First-principles data

When HfSn3Zr4O2 in Fmmm, #69 is calculated with PBEsol, the formation energy is -1.01 eV per atom.